Computed values

B3N2P in Imm2, No. 44, -1.6% uniaxial strain along [100] by DFT (LDA) (remark: doubtful: the gap is so narrow that the bands may be inverted) → hole mass (harmonic mean over directions) 0.270 m_e
AlBN2 in P-3m1, No. 164 by rev-vdW-DF2 → hole mass (harmonic mean over directions) 3.106 m_e
cubic perovskite PbSnO3 by GLLB-SC (remark: doubtful) → hole mass (harmonic mean over directions) 0.922 m_e
La3ScO6 in Cm by DFT (PBE) → hole mass (harmonic mean over directions) 2.058 m_e